DFT results

| Crystal | Space group | System | Method | Lattice constant a [Å] | Unit-cell edge length c [Å] | Density [g/cm3] | Average nearest-neighbor distance ⟨d$_{NN}$⟩ [Å] | d$_{min}$(Au–first shell) [Å] | d$_{max}$ from Au to its first coordination shell [Å] |
|---|---|---|---|---|---|---|---|---|---|
| WAu$_5$ | P$\bar{6}$2m | biaxially strained by -1.2% in the (0001) plane | DFT (r2SCAN) | 4.909 | 4.855 | 19.16 | 2.781 | 2.728 | 2.945 |